a-InGaZnO4 (low density, 4.75 g/cc), Ga atom (bonded to 4 O; 3.03 Å from the defect) at an O vacancy (charge 0; the missing O was bonded to 1 In, 1 Ga and 1 Zn; nearest metals In at 1.7 Å, Ga at 1.7 Å, Zn at 2.4 Å, Ga at 3.0 Å and Zn at 3.7 Å) by LAK on r²SCAN geometries (remark: such values missed their lab check; a learned potential made the glass) -> ⁷¹Ga C_Q 12.8 MHz